Calculated properties

Within DFT-r2SCAN, the V_Ta^0 defect (11-fold site) in intermetallic Ta5Al3 (Fmmm) (32-atom host supercell) is found to have a mean radial displacement of the defect's first coordination shell (positive outward) of -0.065 angstrom and a greatest distance moved by any host atom of 0.565 angstrom.

The Ti_Si^0 defect in titanium cobalt silicide TiCoSi (P4/nmm) (24-atom host supercell) was studied in DFT-r2SCAN, where its mean radial displacement of the defect's first coordination shell (positive outward) equals 0.006 angstrom and its greatest distance moved by any host atom equals 0.125 angstrom.

Within DFT-r2SCAN, the Cd_Te^0 defect (site 1 of 6) in cadmium mercury zinc telluride CdHg2Zn3Te6 (Pm) (24-atom host supercell) is found to have a mean radial displacement of the defect's first coordination shell (positive outward) of -0.073 angstrom and a greatest distance moved by any host atom of 1.571 angstrom.

Within DFT-HSE06, the Cl_Au^0 defect in AuOCl (R-3) (36-atom host supercell) is found to have a mean radial displacement of the defect's first coordination shell (positive outward) of -0.034 angstrom and a greatest distance moved by any host atom of 0.174 angstrom.

Within DFT-r2SCAN, a neutral Sc-on-In antisite (site 3 of 4) in ScIn7N8 (C2/m) (32-atom cell) is found to have a mean radial displacement of the defect's first coordination shell (positive outward) of -0.031 angstrom and a greatest distance moved by any host atom of 0.047 angstrom.

Within DFT-r2SCAN, the V_S^0 defect (site 1 of 3) in Pb3Mg2S3Se2 (Cm) (30-atom host supercell) is found to have a mean radial displacement of the defect's first coordination shell (positive outward) of 0.029 angstrom and a greatest distance moved by any host atom of 0.285 angstrom.

Within DFT-r2SCAN, the Pt_In^0 defect in intermetallic Pt6AgIn (P4/mmm) (32-atom host supercell) is found to have a mean radial displacement of the defect's first coordination shell (positive outward) of -0.021 angstrom and a greatest distance moved by any host atom of 0.022 angstrom.

The V_Al^0 defect (site 2 of 3) in intermetallic TiCo6Al5 (Cmmm) (36-atom host supercell) was studied in DFT-r2SCAN, where its mean radial displacement of the defect's first coordination shell (positive outward) equals -0.002 angstrom and its greatest distance moved by any host atom equals 0.074 angstrom.

A neutral In vacancy (site 1 of 2) in In5Ga3Te8 (I4/mmm) (32-atom cell) was studied in DFT-r2SCAN, where its mean radial displacement of the defect's first coordination shell (positive outward) equals 0.039 angstrom and its greatest distance moved by any host atom equals 0.051 angstrom.

A neutral Rh vacancy in SrRh4Si3 (P4/mmm) (32-atom cell) was studied in DFT-r2SCAN, where its mean radial displacement of the defect's first coordination shell (positive outward) equals 0.035 angstrom and its greatest distance moved by any host atom equals 0.152 angstrom.

Within DFT-r2SCAN, the V_Ag^0 defect in intermetallic Mo3Ag (Cmmm) (36-atom host supercell) (remark: doubtful: a label or description may not fit the structure that was computed) is found to have a mean radial displacement of the defect's first coordination shell (positive outward) of -0.047 angstrom.

The V_O^0 defect (next to 3 Lu and 1 Ti) in lutetium titanium oxide Lu2TiO5 (P21/m) (32-atom host supercell) was studied in DFT-r2SCAN, where its mean radial displacement of the defect's first coordination shell (positive outward) equals 0.009 angstrom and its greatest distance moved by any host atom equals 0.153 angstrom.

The V_Rh^0 defect in molybdenum rhodium phosphide MoRhP (Pnma) (24-atom host supercell) was studied in DFT-r2SCAN, where its mean radial displacement of the defect's first coordination shell (positive outward) equals -0.064 angstrom and its greatest distance moved by any host atom equals 0.158 angstrom.

Within DFT-r2SCAN, the V_C^0 defect (site 2 of 5) in zirconium titanium molybdenum carbide Zr3TiMoC5 (Cm) (30-atom host supercell) is found to have a mean radial displacement of the defect's first coordination shell (positive outward) of 0.124 angstrom and a greatest distance moved by any host atom of 0.166 angstrom.

The Al_Rh^0 defect in intermetallic RhCo3Al4 (P4/mmm) (32-atom host supercell) was studied in DFT-r2SCAN (remark: doubtful: the result may have an error that comes from the set-up or the analysis), where its mean radial displacement of the defect's first coordination shell (positive outward) equals 0.039 angstrom.

Within DFT-r2SCAN, the V_Te^0 defect (site 1 of 2) in ZnY8P3Te4 (R-3m) (32-atom host supercell) is found to have a mean radial displacement of the defect's first coordination shell (positive outward) of -0.042 angstrom and a greatest distance moved by any host atom of 0.065 angstrom.